DFT results

Cu [Fm-3m], solute Mo on the (100) surface, unreconstructed, with the step along [011], on the vicinal (9 -1 1) surface with terraces 11.4 Å wide, one Mo per 7.6 Å of step, with Mo as an adatom on the terrace | RPBE on rescaled PBEsol geometries (remark: relaxed with another moment than this method's) | atomic magnetic moment of molybdenum: 3.4 μ_B